First-principles data

Formula	Symmetry	System	Theory	Remark	Electron work function [eV]
Ca5PdAu4	-	(110) film, about 8 Å thick, with Cu for the outermost Au	HSEsol	-	2.85
(010)-oriented orthorhombic Mo₃Nb₂Ti surface	Cmm2, #35	11.3 Å slab	GGA-PBEsol	-	4.60
(100)-oriented tetragonal Ni₄Rh surface	I4/m, #87	8.4 Å slab	r2SCAN+rVV10	-	4.74
(110)-oriented tetragonal In₄AgLa₅ surface	P4/mmm, #123	7.8 Å slab	r2SCAN meta-GGA	-	3.08
(001)-oriented orthorhombic Y₂LaMg₂ surface	Cmcm, #63	8.2 Å slab	HSE12s	-	3.36
monoclinic Nb₂PtS₆	C2/m, #12	two-dimensional crystal, number of layers: 1	rev-vdW-DF2	doubtful	5.74
(010)-oriented orthorhombic Pd₂Nb surface	Immm, #71	5.9 Å slab	GGA-PBEsol	-	4.37
Sr₂Ba₅	-	film, in (112̄0) orientation,, ~10 Å thick ({110} of the parent cubic lattice), outermost Ba replaced by Ca	HSE06 hybrid DFT	-	2.58
(112̄0)-oriented trigonal Al₃NiCo₂ surface	P3m1, #156	4.0 Å slab	PBEsol+SOC	-	4.27
(110)-oriented cubic SnOsNbLi surface	F4̄3m, #216	11.1 Å slab	r2SCAN meta-GGA	-	3.91
(110)-oriented orthorhombic IrZrHf₂N surface	Cmcm, #63	12.4 Å slab	r2SCAN meta-GGA	-	3.52
(101̄0)-oriented hexagonal PdTe surface	-	14.4 Å slab	r2SCAN+rVV10	-	4.97
NbTa₄C₅	-	film, in (001) orientation,, ca. 9 Å thick, outermost tantalum exchanged for titanium	BEEF-vdW	-	4.14
Ru3B	Cmcm	(110) surface, 8.0 Å film	r2SCAN+D3(BJ)-ATM+SOC	-	4.39
(010)-oriented orthorhombic GdSr₂O₄ surface	Pbam, #55	5.0 Å slab	GGA-PBEsol	-	4.00
Y5Sc4In4	I4/m	(101) surface, 4.4 Å film	vdW-DF3-opt1	-	2.90
CaLa4Y	P4/mmm	(110) surface, 10.4 Å film	HSEsol	-	2.79
(010)-oriented monoclinic CoNbHfSi₂ surface	C2/m, #12	7.6 Å slab	SG4	-	4.34
fluorite-type PtSn2	Fm-3m	(311) surface, 7.8 Å film	GGA-PBEsol	-	4.53
Pt₂Ta	-	film, in (001) orientation,, ca. 10 Å thick, outermost platinum exchanged for nickel	GGA-PBEsol	-	4.62
CeRuSn	C2/m	(010) surface, 9.5 Å film	r2SCAN meta-GGA	-	3.78
(001)-oriented orthorhombic AuYMg₂ surface	Cmcm, #63	12.0 Å slab	BEEF-vdW	-	3.43
(101̄0)-oriented trigonal VMoC₂ surface	P3̄m1, #164	12.4 Å slab	GGA-PBEsol	-	4.63
(111)-oriented cubic GaPu₃ surface	Pm3̄m, #221	7.7 Å slab	EV93	not the ground state	2.72